Compound & Symmetry & Case & experiment & Functional & Remark & Result \\
\hline
SbCl5 & P21/c & at 1 GPa & - & HISS & - & calculated smallest direct gap 3.596 eV; hole mass (harmonic mean over directions) 2.035 m_e \\
HfBi$_2$BaO$_6$ & R3 & - & - & LDA & - & hole mass (harmonic mean over directions) 1.953 m_e \\
In$_4$CdP$_4$S & R3m & - & - & HSE & - & calculated band gap 1.34 eV \\
1T-Nb$_2$CS$_2$ & - & - & Nb2CS2 (MXene): band gap 0 eV (a metal, no gap) & HSE06+D3(BJ) & - & calculated band gap 0.00 eV \\
Mn$_3$CoFe$_4$B$_4$ & Amm2 & - & - & PET-OMat-S (machine-learned potential) & - & formation energy -0.32 eV/atom \\
Ba2Al2O5 & P4/mmm & - & - & HSE & - & density 5.700 g/cm³; mean distance to the nearest neighbour 2.066 Å; lattice constant a 3.827 Å; lattice constant c 8.126 Å; mean distance from the Al site to its 5 nearest neighbours 1.916 Å \\
NiPd$_2$PtGe$_4$ & Pm & - & - & HSE & - & density of states within about 0.2 eV of the Fermi level 0.220 states/eV per atom \\
PtSn$_2$Se$_6$ & P$\bar{3}$m1 & - & - & r2SCAN+rVV10 & - & formation energy -0.44 eV/atom \\
Ga$_2$Ru & Fddd & under biaxial strain of +1% in the (001) plane & - & B3PW91 & - & calculated smallest direct gap 1.880 eV \\
TiNi2Pt & P4/mmm & -3% biaxial strain in the (001) plane & - & rSCAN & - & mean Fermi velocity 3.272 10⁵ m/s \\
Sn$_3$Pb$_3$S$_4$Se$_2$ & P3m1 & -1% uniaxial strain parallel to [11$\bar{2}$0] & - & r²SCAN & doubtful: the cells may differ in a second way, such as a distortion that only some of them made, so their differences needn't come from the stated change & mean transverse strain 0.758 % \\
scheelite-type MoSrO$_4$ & - & - & - & rVV10 & - & calculated band gap 3.58 eV \\
CsCrSO6 & P312 & spins 120° spiral & - & LDA & - & largest spin moment on one atom 0.835 μB; energy relative to the parallel start -7.735 meV per Cr atom \\
Sn$_2$CuAs$_3$ & Cc & +1.5% [100]/[010] shear strain & - & SOGGA11 & - & energy relative to the unstrained cell 0.457 meV/atom; shear stress 0.379 GPa \\
Ga$_2$BaSe$_4$ & Cccm & under biaxial strain of +2.25% in the (010) plane & - & GGA-PBEsol & - & hole mass (harmonic mean over directions) 0.552 m_e; energy relative to the unstrained cell 5.273 meV/atom; mean in-plane stress, positive in tension 1.317 GPa \\
CsVN2 & Fd-3m & - & - & B3LYP & - & bulk modulus 113 GPa \\